Computed values

rev-vdW-DF2 gives the reaction Ru(EtCp)(dmpd)* → Ru(CH3C(CH)CHC(CH2)CH3)(EtCp)* + H* on Ru(10-15) precovered with 5.9 CO per nm² (1.69 nm² cell, dmpd: 2,4-dimethylpentadienyl) (remark: this method missed its lab check on clean surfaces' barriers; the barrier may be too high, as the path starts above the reactants' lowest state; any barrier to entering the layer is left out) a TS energy vs. gas-phase reactant of -3.39 eV.